## tantalum telluride Ta₂Te₃ (C2/m, #12), freestanding sheet, 1L nanosheet
HSE06+D3(BJ) results
theoretical bandgap: 0.00 eV

## VO2 (C2/m)
HISS results
net magnetic moment μ: 0.33 μB per atom

## C₆FeN₆Sn₂ (P-3, #147), freestanding sheet, 2 layers thick
HSE12s+SOC results
theoretical bandgap: 5.05 eV

## hafnium tantalum niobium carbide HfTa₄Nb₂C₇ (C2/m, #12), neutral N interstitial, cell size N_atoms = 28
r2SCAN results
N(E) within ~0.4 eV of EF: 0.277 states/eV per atom

## wurtzite MgSe, substitutional Ge impurity at the Se site, 1 out of 24
PET-OMat-S (machine-learned potential) results
substitutional energy: 4.53 eV

## TiNiGe (Pnma)
PBEsol results
formation energy from the elements: -0.75 eV atom⁻¹

## AsCd₂Mg₂Te₇Zn₄ (P1, #1), pair in the close arrangement
GAM results
remark: doubtful: the moment doesn't fit the electron count, so bands are partly filled on this k-mesh
net magnetic moment of the simulation cell (spin only): 0.526 μ_B
largest on-site spin moment: 0.048 μ_B

## Mn2B (I4/mcm), Fe substituting for Mn, 1 in 16
OFR2 results
remark: doubtful: it includes the strain energy of another functional's geometry
substitutional energy: -0.09 eV